Ti$_3$Ni$_2$Pd$_3$ [Immm] by r2SCAN → resistivity–mean free path product along the worst axis 21.9 ×10⁻¹⁶ Ω m²
Rb$_3$GdF$_6$ [C2] by r2SCAN → electron mass in a direction 6° away from the perpendicular to the b–c plane 0.54 m_e, electron effective mass along the b axis 0.57 m_e, electron effective mass at 6° from the c axis 0.61 m_e
Y2CoCuGe4 [Amm2] by r2SCAN → real part of the dielectric function at 633 nm 2.1, imaginary part of the dielectric function at 633 nm 19
TlFe$_2$Br$_6$Cl$_2$ [P$\bar{3}$] by r2SCAN+U+rVV10 → Tl spin moment magnitude (with SOC) 0.20 μB, Fe spin moment magnitude (with SOC) 3.76 μB, Cl spin moment magnitude (with SOC) 0.19 μB, total spin magnetic moment with spin-orbit coupling 9.00 μB per formula unit
Sc$_6$P$_2$OS$_3$ [C2/m] by r2SCAN → modulus of elasticity in shear 72.3 GPa, Young's modulus of elasticity 176 GPa, ν 0.22, crystallographic density D$_x$ 3.60 g/cm3, inverse volume compressibility 104 GPa, A^U 0.29
Na$_4$Ac$_3$NpS$_8$ [R$\bar{3}$m] by r2SCAN+rVV10 → Bader partial charge averaged over Na sites 0.87 e, Bader partial charge averaged over Ac sites 2.04 e, Bader partial charge averaged over Np sites 1.90 e, Bader partial charge averaged over S sites -1.43 e
thortveitite-type Mg$_2$As$_2$O$_7$ by r2SCAN → per-atom electron population of the occupied As(4s) states 0.5, normalized first moment of the occupied As 4s projected density of states about the VBM -8.47 eV, per-atom electron population of the occupied As(4p) states 1.2, normalized first moment of the occupied As 4p projected density of states about the VBM -4.72 eV, per-atom electron population of the occupied O(2p) states 5.1, normalized first moment of the occupied O 2p projected density of states about the VBM -2.21 eV
La2Ir4GaAs3 [P-4m2] by r2SCAN → average Bader volume per La atom 20.0 Å3, average Bader volume per Ir atom 21.0 Å3, average Bader volume per Ga atom 12.8 Å3, average Bader volume per As atom 16.4 Å3
Sr$_2$PbZrO$_6$ [P2$_1$/c] by r2SCAN → hole eff. mass (a direction) 2.5 m_e, m$_h$* along b 2.6 m_e, m$_h$* (⊥ ab plane) 3.8 m_e
CrV(PO$_4$)$_2$F$_2$ [P$\bar{1}$] by r2SCAN+U → density of states effective mass for electrons 3.1 m_e, effective DOS N$_c$ (T = 300 K) 1.4e+20 cm^-3, energy separation to the next conduction band of the same spin 0.02 eV, energy separation to the opposite-spin conduction band minimum 0.15 eV, hole mass 2.0 m_e, hole DOS mass m$_{dh}$ 2.1 m_e
Na$_3$PdSc$_3$O$_8$ [R$\bar{3}$m] by r2SCAN + spin-orbit coupling → spin-splitting energy ΔE (VB) 0.00 meV, linear-in-k valence-band spin-splitting parameter 0.00 eV Å, conduction-band spin splitting Δ$_c$ 0.00 meV, coefficient α of the linear-in-k spin splitting in the conduction band 0.00 eV Å
CsCu4Cl7 [Pmn21] by r2SCAN+U+rVV10 → Cu–Cl nearest-neighbor distance 2.21 Å, Cs–Cl nearest-neighbor distance 3.50 Å